Q: What does r²SCAN give for Hf0.5Zr0.5O2 in the polar orthorhombic Pca2_1 structure with Sr replacing 3.12% of the cations and O vacancies on 1.56% (compensating) and 1.56% (uncompensated) of the O sites (stress-free, one Zr16Hf15SrO62 SQS, monodomain, 1 = long axis, 3 = polarization direction with fluorite as the nonpolar reference) (remark: not checked against measurements)?
A: The C44 is 82 GPa, the C55 is 75 GPa and the C66 is 113 GPa.

Task: estimate the LDA result for polar orthorhombic (Pca21) HfO2 with La on 6.25% of the cation sites and W on 3.12% of the cation sites (stress-free, one quasi-random Hf29La2WO64 cell, single domain, axis 1 the long one and 3 along the polarization as counted from fluorite) (remark: not checked against measurements).
Answer: C44 91 GPa, C55 90 GPa and C66 129 GPa

Q: What does LDA give for polar orthorhombic HfO2 (space group Pca2_1) with 6.25% of the cations replaced by La and 3.12% of the anions replaced by H (stress-free, one Hf30La2O62H2 SQS, monodomain, 1 = long axis, 3 = polarization direction with fluorite as the nonpolar reference) (remark: not checked against measurements)?
A: The C44 is 94 GPa, the C55 is 92 GPa and the C66 is 128 GPa.

Q: What does r²SCAN give for Sr- and Nb-codoped o-ZrO2 (Pca2₁), Sr at 3.12% and Nb at 6.25% of the cation sublattice (stress-free, one Zr29Nb2SrO64 SQS, monodomain, 1 = long axis, 3 = polarization direction with fluorite as the nonpolar reference) (remark: not checked against measurements)?
A: The C44 is 82 GPa, the C55 is 78 GPa and the C66 is 115 GPa.